First-principles data

amorphous Si3N4 film surface with NH2 and NH site densities of 4.3 and 4.3 nm⁻², respectively, reaction N-H* + Mo(cht)(CO)3 → N-Mo(CO)3(cht·H)* (Mo(cht)(CO)3 = tricarbonyl(cycloheptatriene)molybdenum), slab cell with a surface area of 1.16 nm² | r²SCAN+rVV10 (remark: its edge-sharing tetrahedra may be unusually reactive; one patch of a glass that a learned potential made; the slab has a lower form) | d_H-C (new bond, product state): 1.12 Å | d_Mo-N (new bond, product state): 2.12 Å
a-WO3 surface (4.1 OH nm⁻²) representing the native oxide of tungsten, reaction O-H* + Ru(cymene)(chd) → O-Ru(chd)(cymene·H)* (Ru(cymene)(chd) = (1,3-cyclohexadiene)(p-cymene)ruthenium), slab cell with a surface area of 1.46 nm² | r²SCAN+rVV10 (remark: one patch of a glass that a learned potential made) | d_H-C (new bond, product state): 1.09 Å | d_Ru-O (new bond, product state): 2.12 Å
a-Al2O3 (7.2 OH nm⁻²) with adsorbed Mo(C6H6) formed from Mo(C6H6)2 by release of C6H6, reaction Mo(C6H6)* + H2 → MoH(C6H6·H)*, slab cell with a surface area of 1.11 nm² | r²SCAN+rVV10 (remark: one patch of a glass that a learned potential made; the precursor's own reaction is doubtful; the slab has a lower form) | d_H-C (new bond, product state): 1.09 Å | d_Mo-H (new bond, product state): 1.76 Å
a-SiO2 in the dried state (surface concentration of free OH: 1.4/nm²) with Si sites that are strained and exposed, reaction O-H* + Ru(tmm)(CO)3 → O-Ru(CO)3(tmm·H)* (Ru(tmm)(CO)3 = tricarbonyl(trimethylenemethane)ruthenium), slab cell with a surface area of 1.45 nm² | r²SCAN+rVV10 (remark: one patch of a glass that a learned potential made; the slab has a lower form) | d_H-C (new bond, product state): 1.09 Å | d_Ru-O (new bond, product state): 2.08 Å